Relaxed structures from a DFT study of N on O's site near the interface of amorphous Al2O3 on amorphous InGaZnO4

They can include metastable forms and reference structures, such as a clean host or a free molecule. Learned potentials proposed many of the starting structures, and made any amorphous part.

A periodic cell (Al104Ga40In40NO315Zn40, charge +4, net moment 1 μB), relaxed in HSE06:
540
Lattice="11 11 0 -11 11 0 0 0 25.6374" pbc="T T T"
O -1.583 17.08 0.092
O 7.451 9.521 0.206
O 0.329 9.848 0.227
O -0.068 20.765 0.191
Ga -2.599 3.702 0.266
O -3.378 9.237 0.441
In 2.699 3.949 0.541
In 2.684 14.93 0.495
O -5.301 7.145 0.639
Zn 6.691 11.199 0.615
O 5.756 7.268 0.734
Zn 3.563 11.52 0.709
Zn -7.371 11.408 0.81
O 1.388 18.849 0.844
O -1.983 5.298 1.014
In -7.377 7.575 1.043
In -1.447 8.935 1.035
In 0.018 6.02 1.095
In 3.649 7.526 1.098
O 1.447 7.611 1.057
O -5.186 14.145 1.085
Ga 5.681 16.288 1.123
Ga -5.223 16.367 1.11
In -1.823 20.018 1.144
O 5.768 14.272 1.23
O 3.928 5.402 1.335
O 3.807 16.457 1.325
In 0.305 17.161 1.266
Zn -0.057 13.932 1.444
O -1.894 14.641 1.53
O -1.768 2.646 1.559
Zn 0.157 2.743 1.594
O -7.803 9.687 1.64
O 3.354 9.722 1.566
O 0.055 12.009 1.571
O -8.016 13.123 1.615
O 2.942 13.191 1.64
O 0.385 0.754 1.703
Zn 1.504 9.512 1.814
Zn 1.31 20.674 1.839
Zn -4.075 10.161 1.958
O -5.664 11.236 2.118
O 0.991 4.391 2.171
O 5.499 11.351 2.162
O 0.915 15.41 2.227
Ga -5.168 12.973 2.44
O -1.233 7.408 2.505
O -1.299 18.348 2.517
O -2.151 10.311 2.622
Ga 5.804 13.089 2.589
O 8.796 10.404 2.692
O -4.586 5.59 2.892
Zn -2.517 5.723 2.857
O -4.496 16.552 2.864
O -6.596 7.738 3.093
O 4.389 7.709 3.131
Ga -0.608 11.239 3.064
Ga 10.359 11.233 3.149
Zn -2.546 16.897 3.242
In 4.355 9.9 3.437
O -3.661 12.724 3.423
Ga -8.072 12.973 3.445
Zn -2.179 13.9 3.367
Zn -2.125 2.802 3.463
O 0.453 9.688 3.453
In -6.73 9.859 3.52
Ga 2.874 13.001 3.455
O 1.172 17.697 3.504
O 0.394 20.644 3.544
O 1.198 6.672 3.679
O 7.196 12.914 3.762
O -6.285 13.583 3.834
Ga 1.425 4.819 3.946
Ga -0.162 7.879 3.937
O -4.621 9.5 3.906
O 4.617 13.657 3.914
Ga -0.194 18.875 3.95
Zn -5.906 15.642 3.982
Zn 5.036 15.692 4.046
Ga 1.364 15.816 3.993
O 2.91 11.299 4.075
O -1.771 4.52 4.221
O -8.084 11.309 4.174
Zn 2.986 7.078 4.328
In -4.839 7.4 4.26
O -1.011 12.475 4.332
O -1.709 15.486 4.321
Zn 2.995 18.065 4.266
O -0.888 1.482 4.424
O 1.728 2.953 4.371
In 6.07 7.404 4.365
O 6.144 9.47 4.391
O 1.658 13.943 4.415
In 7.592 10.932 4.454
O 3.293 5.123 4.563
In -3.198 11.016 4.553
O 3.211 16.146 4.571
Zn -9.375 10.097 5.038
Zn 1.658 10.104 5.008
O -3.058 17.89 5.05
O -3.034 6.982 5.11
O -7.953 8.787 5.143
O 3.065 8.805 5.175
O -4.733 15.071 5.473
Zn 0.106 2.771 5.627
Ga -5.385 13.351 5.558
Ga 5.676 13.371 5.565
Zn 0.029 13.722 5.611
O 6.18 15.16 5.555
O -0.261 8.06 5.719
O -0.315 18.98 5.722
O 0.83 4.82 5.814
O 0.813 15.858 5.839
In -2.741 5.027 5.94
O 8.915 10.136 5.858
O -2.02 10.173 5.965
O -4.407 11.895 6.006
In -2.75 15.942 6.024
O -5.874 6.843 6.051
O 6.658 11.943 6.096
O 5.129 6.798 6.157
In 2.743 3.968 6.336
In 2.715 14.941 6.348
O -6.932 13.246 6.558
O 4.081 13.247 6.575
Zn 0.345 6.456 6.684
In -2.202 8.207 6.725
In -2.235 19.208 6.72
O -10.029 10.643 6.782
O 1.024 10.651 6.778
Zn 0.303 17.447 6.765
In -7.06 8.23 6.975
In 3.973 8.277 6.981
O -1.276 2.497 7.122
In 9.931 11.399 7.137
Zn -8.276 11.841 7.101
Zn 2.743 11.841 7.123
O -1.313 13.478 7.128
O 1.455 2.474 7.17
O 1.411 13.469 7.176
O -6.769 10.323 7.343
In -0.992 11.369 7.3
O -1.522 6.242 7.37
O 4.251 10.35 7.385
Zn 5.626 16.355 7.357
O -1.591 17.223 7.398
Zn -5.387 16.392 7.47
O 1.863 7.539 7.596
O 1.832 18.562 7.602
O -3.545 4.456 7.777
O -3.959 8.797 7.806
O 7.04 8.778 7.836
In -4.604 10.818 7.805
In 6.404 10.816 7.814
O -3.612 15.429 7.836
O 3.962 4.442 7.95
Ga 0.956 9.13 7.858
O 3.952 15.461 7.94
Ga 0.919 20.157 7.901
O -0.783 8.933 8.461
O 8.368 11.382 8.545
In 8.033 13.578 8.536
Ga -6.667 13.689 8.536
Ga 4.344 13.699 8.533
O -0.812 19.881 8.461
O -2.658 11.377 8.585
O -4.99 12.886 8.627
In -2.979 13.562 8.58
O 6.023 12.917 8.663
In 0.228 3.037 8.778
In 0.215 14.055 8.79
Zn -2.421 5.537 9.001
O -6.778 8.27 9.076
O 4.235 8.279 9.091
O -7.706 12.128 9.076
O 3.289 12.146 9.1
Zn -2.48 16.533 9.052
Ga -7.118 10.161 9.24
O -0.117 0.981 9.308
O -5.103 6.069 9.263
O 1.991 9.695 9.349
Ga 3.891 10.172 9.271
O -0.133 11.984 9.322
O 5.912 6.065 9.353
O -9.016 9.692 9.364
O -1.543 3.837 9.63
Zn 2.282 7.524 9.591
In -4.682 8.101 9.635
Zn 2.257 18.521 9.601
In 6.317 8.118 9.681
O -1.558 14.835 9.652
O -5.359 10.401 9.911
O 5.656 10.411 9.937
O 1.633 3.9 10.004
Zn -9.399 11.493 9.999
Zn 1.6 11.483 10.006
O 1.609 14.91 10.024
Ga -1 7.973 10.081
Ga -1.018 18.958 10.092
O -2.671 7.104 10.189
O -2.682 18.097 10.231
Ga 4.7 5.248 10.444
O 0.475 6.953 10.387
O -6.523 14.389 10.371
O 4.458 14.416 10.362
Ga 4.692 16.27 10.37
O 0.458 17.936 10.402
In 9.329 11.26 10.527
In -1.698 11.25 10.561
Zn -5.029 12.383 10.566
Zn 6 12.402 10.581
O -3.107 12.808 10.72
O 7.924 12.802 10.703
O 3.201 6.371 10.812
O 3.186 17.363 10.801
Ga 2.809 3.007 11.18
Ga 2.812 14.014 11.18
O -1.261 9.377 11.297
O -1.266 20.386 11.288
In 1.198 5.355 11.604
O -8.919 12.39 11.595
O 2.063 12.405 11.598
In 1.178 16.339 11.63
In -1.856 3.125 11.699
In -1.867 14.103 11.731
O -7.58 9.324 11.823
O 3.423 9.34 11.824
O -5.594 5.904 12.031
Zn -3.492 6.402 11.972
Ga -6.774 7.488 11.99
Ga 4.224 7.493 12.009
O -5.072 8.426 11.989
O 5.925 8.421 11.991
Zn -3.509 17.387 12.004
O 5.407 5.898 12.09
O -0.043 3.713 12.277
Zn -5.938 10.303 12.311
Zn 5.057 10.326 12.31
O -5.806 12.212 12.288
O 5.182 12.242 12.286
O -0.044 14.664 12.322
O -0.928 12.021 12.445
O -0.928 1.046 12.481
O 2.81 4.206 12.538
O -2.922 4.679 12.465
O -2.897 15.678 12.506
O 2.779 15.184 12.571
Ga 0.878 1.241 12.949
Ga 0.865 12.243 12.949
Ga -1.187 8.944 13.107
Ga -1.199 19.935 13.088
O -2.685 7.797 13.26
Ga -8.707 9.114 13.284
Ga 2.307 9.134 13.303
O -2.698 18.792 13.271
O 0.556 8.307 13.415
Zn 4.318 15.867 13.436
O 0.542 19.284 13.393
Zn 4.327 4.833 13.472
O 3.242 7.38 13.53
O 3.237 18.345 13.511
O 0.602 5.643 13.631
O 0.551 16.62 13.644
Ga -5.025 13.005 13.699
Ga 5.938 13.046 13.707
Ga -4.306 8.46 13.808
Ga 6.682 8.465 13.812
O -9.513 10.744 13.835
O 1.528 10.773 13.847
O -3.162 13.211 13.778
O 7.799 13.229 13.777
O 5.859 14.848 14.049
Al 0.073 4.025 14.074
Al -3.273 4.107 14.091
O -4.707 10.215 14.08
O 6.247 10.213 14.073
O -5.125 14.804 14.053
Al 0.024 15.005 14.114
Al -3.284 15.095 14.12
O 0.848 2.425 14.304
O 0.657 13.326 14.391
O 9.506 10.013 14.545
Al 0.664 7.012 14.639
O -1.471 10.036 14.565
Al 0.642 18.005 14.626
O -1.57 3.861 14.832
In -1.654 12.148 14.813
In 9.288 12.124 14.773
O -1.61 14.85 14.906
O -3.554 5.607 15.076
O -7.926 9.245 15.081
O 3.093 9.264 15.107
O -3.562 16.598 15.111
O -5.279 7.621 15.236
O 4.115 5.714 15.344
Al -7.385 7.52 15.313
Al 3.62 7.534 15.334
O 5.738 7.626 15.261
O -5.639 12.461 15.391
O 5.316 12.474 15.39
O 4.092 16.706 15.365
O -0.792 7.296 15.577
Al -9.109 10.449 15.573
Al 1.916 10.475 15.594
O -0.805 18.286 15.575
Al -4.772 10.951 15.683
Al 6.175 10.952 15.676
O 1.945 17.791 15.75
O 3.072 3.397 15.765
Al -5.201 5.721 15.836
O 1.966 6.79 15.764
O 3.022 14.406 15.806
Al -5.203 16.737 15.867
Al 1.399 2.517 16.029
O 0.688 4.267 15.981
Al -2.341 6.532 16.023
Al -1.171 9.029 16.027
O 0.648 15.264 15.973
Al -2.346 17.529 16.037
Al -1.195 20.022 16.005
Al 2.448 5.05 16.06
Al 1.351 13.52 16.093
Al 2.398 16.055 16.069
O 7.823 11.348 16.204
O -3.14 11.383 16.243
O -2.815 8.29 16.326
O -8.778 11.982 16.268
O 2.204 12.014 16.3
O 0.441 20.68 16.349
O 8.183 8.276 16.359
O 0.46 9.712 16.355
Al -6.39 13.79 16.372
Al 4.579 13.799 16.392
O -0.49 1.902 16.451
Al -1.184 3.615 16.64
O -0.508 12.932 16.607
Al -1.199 14.65 16.711
O -5.446 9.773 16.8
O 5.539 9.773 16.812
O -5.267 15.139 16.804
O 5.719 15.141 16.796
Al -4.476 8.232 16.93
Al 6.511 8.242 16.948
O -2.037 5.203 17.182
O 8.073 13.876 17.195
O -2.027 16.245 17.248
O -7.075 7.694 17.262
O 3.956 7.687 17.284
O -2.91 13.907 17.318
O -4.345 6.414 17.374
O -4.352 17.407 17.421
Al -3.713 4.393 17.593
Al -3.726 15.431 17.634
O -8.295 10.156 17.717
O 2.726 10.206 17.714
Al 7.888 12.223 17.736
O 2.524 5.208 17.831
Al -6.815 9.339 17.808
Al 4.171 9.337 17.829
Al -3.086 12.228 17.792
O -6.724 12.937 17.87
O 4.267 12.976 17.906
O 2.323 16.256 17.855
O 1.55 2.597 18
Al 0.983 9.614 18.06
Al -8.38 12.058 18.088
Al 2.626 12.077 18.129
O 1.533 13.606 18.062
Al 0.954 20.588 18.054
Al 2.718 6.882 18.301
Al 2.696 17.905 18.275
O -0.645 3.559 18.451
O 1.381 7.98 18.546
O -0.807 9.126 18.548
O -0.61 14.654 18.531
O 1.282 18.905 18.548
Al -0.104 1.831 18.581
O 6.475 11.599 18.613
Al -0.118 12.819 18.616
O -0.836 20.139 18.572
Al 1.197 4.3 18.669
O -4.241 8.512 18.712
O 6.756 8.521 18.728
O -4.506 11.591 18.654
O 9.317 11.899 18.708
O -10.142 11.228 18.783
O 0.852 11.225 18.83
O -1.692 11.879 18.81
Al 1.174 15.267 18.8
O 0.186 5.762 18.948
Al -3.749 6.797 19.132
Al -1.502 5.074 19.187
Al -3.782 17.826 19.177
O -3.494 4.782 19.309
O -2.014 6.858 19.316
Al -0.276 7.469 19.274
Al -5.91 12.556 19.403
Al 5.11 12.575 19.434
O -3.539 15.794 19.37
Al -1.593 16.02 19.38
O -2.029 17.83 19.432
Al -0.341 18.52 19.364
O -6.425 9.394 19.594
O 4.56 9.398 19.616
Al -1.508 10.331 19.644
Al 9.486 10.409 19.608
O 0.176 16.729 19.622
Al 6.379 10.035 19.745
Al -4.596 9.999 19.756
O 3.525 17.745 19.832
O 3.49 6.753 19.902
O -7.658 11.93 19.856
O 3.332 11.949 19.874
O 1.993 4.214 20.346
O -5 6.414 20.342
O 0.535 1.977 20.378
O 5.982 6.451 20.407
O 7.992 10.25 20.443
O 0.473 12.936 20.442
O -5.09 13.881 20.415
O 6 13.863 20.4
O 2.066 15.117 20.362
O -2.998 10.173 20.507
Al -6.115 7.782 20.641
Al -9.97 11.271 20.646
Al 4.86 7.827 20.702
Al 0.977 11.202 20.708
O -8.882 9.814 20.818
Al -4.88 15.695 20.821
Al 6.214 15.661 20.771
O -1.186 4.696 20.903
O 2.105 9.776 20.862
Al -7.203 10.527 20.9
Al 3.767 10.55 20.91
O -5.429 11.392 20.872
O 5.578 11.423 20.86
Al 2.977 5.515 21.044
O 0.127 7.505 21.003
O 10.433 10.608 21.031
O -1.38 15.442 21.05
Al 3.032 16.482 20.971
O 0.05 19 21.018
O -0.542 10.36 21.071
O -4.822 8.808 21.43
O 6.197 8.879 21.445
Al 1.382 2.978 21.482
Al 1.431 13.899 21.497
O 4.426 15.61 21.639
Al 0.124 16.481 21.611
Al 1.801 19.206 21.613
O 4.402 4.68 21.745
Al -4.521 12.721 21.711
Al 6.625 12.749 21.738
Al 0.077 5.775 21.76
Al 1.698 8.162 21.754
O 1.773 17.363 21.841
O -7.345 8.178 21.94
O 3.645 8.151 22.003
O 1.823 6.269 22.126
Al -3.382 9.517 22.097
Al 7.587 9.738 22.073
O -2.834 13.123 22.232
O 8.283 13.387 22.197
O -3.76 4.843 22.286
Al -2.054 4.2 22.372
Al -2.308 14.84 22.36
O -3.834 15.803 22.355
O -9.951 11.531 22.494
O 0.993 11.485 22.536
O 2.775 13.403 22.546
O 0.466 3.924 22.611
O -8.267 13.402 22.586
O 0.618 14.991 22.59
Al -0.762 18.91 22.591
O -7.127 10.837 22.726
O 3.861 10.927 22.721
O 9.109 9.233 22.816
Al -0.366 10.167 22.834
Al -0.435 21.516 22.789
O -1.92 8.971 22.932
Al -6.848 14.382 22.931
Al 4.186 14.388 22.902
O -0.861 17.259 22.862
O -1.193 5.882 23.036
O 7.069 11.223 22.987
O -3.948 10.981 23.101
O -5.418 13.362 23.083
O 5.628 13.383 23.091
O 0.836 8.849 23.26
Al 2.468 11.815 23.336
O 0.666 19.884 23.27
Al -8.501 11.751 23.377
Al -6.709 7.908 23.547
O -5.897 6.42 23.595
Al 4.257 8.104 23.615
Al -4.37 5.694 23.713
Al -1.673 7.383 23.734
Al -5.656 10.76 23.742
Al 5.37 11.041 23.66
Al -2.659 12.124 23.749
O 5.594 6.954 23.754
Al 8.579 12.701 23.819
Al -4.125 16.819 23.774
O -1.698 14.852 24.04
O -1.113 11.331 24.122
O 9.935 11.577 24.124
O -1.626 3.471 24.192
O -3.351 7.081 24.206
O -5.486 9.074 24.211
Al 0.187 3.72 24.301
O 5.364 9.364 24.259
Al 0.093 14.978 24.251
O -3.071 18.191 24.504
O 2.931 8 24.736
O -7.978 8.216 24.678
O -6.865 14.57 24.673
O 4.123 14.574 24.656
O -9.065 10.911 24.895
Al 1.437 19.974 24.931
Al 1.131 8.338 24.972
O 2.11 11.547 24.995
O -6.111 11.825 25.045
O -3.531 13.013 25.005
Al -5.385 13.475 25.015
Al 5.746 13.745 25.044
O -4.285 4.552 25.103
Al 6.468 8.232 25.103
O 1.051 4.931 25.22
O -0.637 7.581 25.162
Al -4.372 8.117 25.2
O 5.127 11.951 25.165
O 7.481 12.988 25.2
O 0.346 13.505 25.171
O -4.165 15.814 25.221
O 0.71 2.326 25.251
O 1.083 16.026 25.267
N -1.959 18.237 25.338
Al 0.351 11.7 25.414
Al 0.283 0.585 25.484
Ga -2.763 14.615 25.596
